Computed values

[PBEsol on HSE06 geometries] cubic diamond (C), nearest-neighbor Be_{C}–Al_{C} pair, charge +1, spin 1, about C3v symmetry, nucleus: C with 4 C at 1.52 to 1.55 Å, 1.52 Å from the atom with the most spin, mean of 6 alike: isotropic HFCC for ¹³C = -1.64 MHz, b(¹³C) (where A∥ = a + 2b) = 1.61 MHz, Voronoi spin population of the atom = 0.022 electrons
[r2SCAN+rVV10] amorphous Na2Si2O5, reaction Na-O + NH3 → Na-NH2 + H-O of one molecule with one Na-O bond, at one 2.27 Å bond picked for a low transition state, with the attacked Na bonded to 4 O, and the leaving O to 1 Si and 3 Na at angles of 88°, 120° and 139° to the bond (remark: not checked against measurements; a learned potential made the glass; other bonds change too; the search is unsure in glasses with a metal; includes a lasting rearrangement of the glass): encounter complex energy relative to the infinitely separated molecule and glass = -0.86 eV
[r2SCAN+rVV10] wurtzite-type Al0.67Sc0.33N(0001) capacitor with Ti-terminated TiN(111) electrodes at zero bias, 8 cation planes thick, ordered alloy with zigzag chains of the rarer cation, rock-salt TiN strained to fit the film, single domain, with 1/3 F added for each outermost cation at its top interface, polarized away from the top interface, planes counted from the interface that the polarization points away from (remark: not checked against measurements; the electrode is strained by up to 5.6%; an interface reacted): average Bader charge of the cations in cation plane 1 = 1.86 e, average Bader charge of the cations in cation plane 2 = 2.18 e, average Bader charge of the cations in cation plane 3 = 2.23 e, average Bader charge of the cations in cation plane 4 = 2.23 e, average Bader charge of the cations in cation plane 5 = 2.23 e, average Bader charge of the cations in cation plane 6 = 2.22 e
[r2SCAN] NiSi (Pnma), C-H pair (C off-centre on a vacant Ni site and interstitial H), MnP type structure, 96-site supercell, 2.28 Å apart, sharing no host neighbours, C beside 4 Si and 1 Ni, H beside 2 Ni and 1 Si: relaxation volume change ΔV_rel on pairing = -0.3 Å^3, largest shift in position of any host atom = 0.55 Å, QTAIM atomic charge q(C) = -2.52 e, minimum C-Si distance = 1.90 Å, offset Δr(C) from the lattice site = 0.92 Å, QTAIM atomic charge q(H) = -0.43 e
[r2SCAN] Ge-I, nearest-neighbor Si_{Ge}–N_{Ge} pair, ground-state structure at each charge state q: ΔV_rel (q = -1, E_F = E_V) = -23.2 Å^3, relaxation volume ΔV_rel of the -1 charge state, Fermi energy at the conduction band edge = -30.7 Å^3, min. slope of formation energy vs. (001) biaxial tensile strain across orientational variants of the defect, q = -1, E_F = VBM = 118 meV/%, largest (most positive) strain derivative of the formation energy among defect orientations, (001) biaxial tension, charge state -1, Fermi level at the valence band maximum = 144 meV/%, rate of change of the formation energy with uniaxial-stress tensile strain along [110], q = -1, Fermi energy at the valence band edge, lowest value over orientations = -11 meV/%, max. dE_f/dε over orientations (uniaxial stress ∥ [110], tensile ε > 0, q = -1, E_F = E_VBM) = 135 meV/%
[PBEsol] B diffusion along the Σ3(112)[1-10] symmetric tilt GB in bcc W (remark: the same calculation in r2SCAN missed its lab check): diffusion barrier of interstitial B along [1-10] = 2.42 eV, diffusion barrier of interstitial B along [11-1] = 2.77 eV
[PBE0-D3(BJ)/SMD//B3LYP-D4] Si(OH)3-Ge(GeH3)3 + H2O2 reaction in water (Si–Ge bond oxidation, cluster model of SiGe), 3 additional explicit water molecules, 1 M etchant, stepwise oxidation (remark: this method missed its lab check; the change with temperature is unreliable; ωB97M-V's barriers for Ge and SiGe are far above those from measured etch rates): log10(k_Eyring/s⁻¹) per bond at 80 °C with 1 mol/L etchant = -0.3
[HSE06] α-Al2O3, nearest-neighbor Zn_{Al}–N_{O} pair, charge -1, spin 1/2, about C1 symmetry, nucleus: O with 4 Al at 1.85 to 1.99 Å, 2.63 Å from the atom with the most spin: local p-channel spin population (PAW-sphere projection) = 0.027 electrons